{"compound": "Ru(CH3C(CH)CHC(CH2)CH3)(EtCp) adsorbed on Ru(0001)", "method": "RPBE//rev-vdW-DF2", "remark": "the same calculation in rev-vdW-DF2 missed its lab check; some starts fell apart, so it may be short-lived", "formation energy with Ru(s), CH4(g) and H2(g) as reference states [eV]": 15.25}
{"compound": "adsorbed CH2C(O)CHCHCHCHCH on Mo(110)", "method": "optB88-vdW//rev-vdW-DF2", "remark": "the same calculation in rev-vdW-DF2 missed its lab check", "E_f [CH4(g)/H2O(g)/H2(g) reference] [eV]": 4.00}